According to r2SCAN on r2SCAN+rVV10 geometries, a surface Zr atom (bonded to 6 O, and to Cl of the adsorbate; 1.6 Å below the adsorbate-free surface's top heavy atom) beside reacted SOCl2 (split into OS (on O and Zr), HCl (with H from the slab, on Zr) and Cl (on Zr)) on hydroxylated m-ZrO2(-111) slab with 4.5 bridge-bonded OH per nm² of surface (adsorbed at a surface density of 0.75 × 10¹⁴ per cm²) (remark: other products may be lower) has a Bader charge of Zr (ground state) of 2.62 e and a Bader charge of Zr (with the core hole, counting its charge) of 2.68 e.
At the HSE level, zinc interstitial migration in zinc-blende GaP (F-43m) (path: the lowest for long-range travel, charge +2) (remark: not checked against measurements) shows a lowest principal value of the saddle's elastic dipole less the ground state's orientation average (positive if it expands the crystal) of -1.8 eV, a middle principal value of the saddle's elastic dipole less the ground state's orientation average (positive if it expands the crystal) of 0.9 eV and a highest principal value of the saddle's elastic dipole less the ground state's orientation average (positive if it expands the crystal) of 0.9 eV.
According to HSE06 on r2SCAN geometries, monoclinic β-Ga2O3 (C2/m) with 8.33% of the Ga atoms replaced by Mn (3.2×10²¹ cm⁻³) (ordered array of neutral impurities, 6 nearest-neighbor O, pure host's r2SCAN lattice, local symmetry C_s, spin-orbit coupling neglected) (remark: not checked against measurements; another form is close in energy, and other methods may prefer it) has a mean energy of the second-lowest minority-spin Mn d level in the conduction band (above the valence band edge) of 7.32 eV, a bottom of the second-lowest minority-spin Mn d level in the conduction band (above the valence band edge) of 6.89 eV, a top of the second-lowest minority-spin Mn d level in the conduction band (above the valence band edge) of 7.61 eV, a filling of the second-lowest minority-spin Mn d level in the conduction band of 0.0 % and a share on Mn of the second-lowest minority-spin Mn d level in the conduction band of 69 %.
At the r²SCAN level, a vacant hafnium site paired with a vacant oxygen site in monoclinic HfO2 (at the O site with 3 Hf neighbors (average distance 2.08 Å), spin moment 0 μB in the -2 charge state and 1 μB in the -3 charge state, with the -2 charge state in a metastable structure) (remark: such energies were too low in their lab check) shows a vertical photoionization energy (electron release from charge -3) of 1.59 eV.
At the r²SCAN level, an ordered substitutional alloy with S occupying 1/16 of the W sites in W (Im-3m) (charge-neutral W15S cell with P4mm symmetry, under [100] uniaxial tensile stress, remaining stresses zero) (remark: the cell distorts with no load, and only one orientation of that was followed) shows a transverse strain (along [010], at 1% tensile strain) of -0.3 %, a transverse strain (along [010], at 2.5% tensile strain) of -0.7 %, a transverse strain (along [010], at 5% tensile strain) of -1.3 %, a transverse strain (along [010], at 7.5% tensile strain) of -1.9 %, a transverse strain (along [010], at 8.8% tensile strain) of -2.3 % and a transverse strain (along [010], at 10% tensile strain) of -2.6 %.
At the BEEF-vdW on rescaled rev-vdW-DF2 geometries level, Ta on one N site 2.4 Å below the N-terminated ε-TaN(10-11) surface (Ta displaced from the lattice site after relaxation) (remark: the same calculation in rev-vdW-DF2 missed its lab check on pure metals; metastable, as a structure with a displaced host atom lies over 1 eV lower) shows a substitution energy (Ta taken from solid Ta, N returned to gaseous NH3 minus 3/2 H2) of 7.69 eV.
At the HSE level, a fluorine-on-oxygen substitution paired with a vacant zirconium site in ZrSiO4 (I41/amd) (lowest-energy configuration for each charge state) (remark: not checked against measurements) shows a change in formation energy at a hydrostatic volume change of -1.5% (charge -1, Fermi level at the valence band top) of 88 meV, a change in formation energy at a hydrostatic volume change of +1.5% (charge -1, Fermi level at the valence band top) of -142 meV, a change in formation energy at -2% biaxial strain in the (001) plane (charge -1, Fermi level at the valence band top) of -74 meV, a change in formation energy at +2% biaxial strain in the (001) plane (charge -1, Fermi level at the valence band top) of -229 meV, a change in formation energy at -1% strain under uniaxial stress along [100] in the most favourable orientation (charge -1, Fermi level at the valence band top) of -61 meV and a change in formation energy at +1% strain under uniaxial stress along [100] in the most favourable orientation (charge -1, Fermi level at the valence band top) of -98 meV.
According to LDA on PBEsol geometries, a random distribution of Si on the Fe sublattice of FeSi2 (P4/mmm) (19% Fe-site defects, equivalent to 6.2 in every 100 lattice sites, spins initialized ferromagnetically) (remark: a cell changed shape, which a film might not allow) has a mean size of an atom's magnetic moment of 0.02 μB and a largest size of an atom's magnetic moment of 0.58 μB.